With DFT-PBEsol, we obtain for a (0 0 1)-oriented surface of yttrium sesquitelluride (Fddd) (d$_{slab}$ = 19.3 Å) a theoretical smallest direct gap of 0.650 eV. With SG4, we obtain for Hf$_{4}$N$_{4}$NbTa$_{3}$ (I4mm) a density of states within about 0.4 eV of the Fermi level of 0.469 states/eV per atom and an energy of mixing from HfNbN and HfTaN in the P4/nmm structure of -0.255 meV/atom. With DFT-r2SCAN, we obtain for KAs2 (C2/m) a theoretical smallest direct gap of 0.822 eV. With DFT-HSE06, we obtain for a Bi dopant on a Pt site in orthorhombic platinum silicide (1 out of 16) a density of states within about 0.4 eV of the Fermi level of 0.255 states/eV per atom. Calculations on a (10$\bar{1}$1)-oriented surface of Ir$_{2}$Pd$_{3}$ (R$\bar{3}$m) (d$_{slab}$ = 9.4 Å) with SevenNet-l3i5 (machine-learned potential) yield a surface energy of 1.4 J/m². With r2SCAN+D3(BJ)-ATM, we obtain for Ag$_{2}$AlInSc$_{4}$ (R$\bar{3}$m) a density of states within about 0.2 eV of the Fermi level of 0.669 states/eV per atom. With DFT (LDA), we obtain for an Au dopant on an Al site in G-phase Al$_{12}$Mn (2.08% Au doping) a density of states within about 0.4 eV of the Fermi level of 0.323 states/eV per atom. Calculations on AuRhZr (I4mm) with DFT-r2SCAN yield a volume of 18 Å³ per atom. Calculations on Al$_{2}$AsInP$_{2}$ (I$\bar{4}$m2) with DFT-HSE06 yield a volume of 23 Å³ per atom. With DFT-HSE06, we obtain for a neutral Al vacancy in AlLaO$_{8}$Ta$_{2}$ (Cm) (simulation box of 48 atoms) (remark: doubtful) a theoretical widest gap near the Fermi level of 2.542 eV. Calculations on InSe$_{3}$Sn (P$\bar{1}$) with DFT-PBEsol yield an elastic Debye temperature of 161.7 K. With MS1, we obtain for a neutral Zn-on-C antisite in Nb4ZnAlC2 (P-6m2) (32-atom cell) a density of states within about 0.4 eV of the Fermi level of 0.435 states/eV per atom.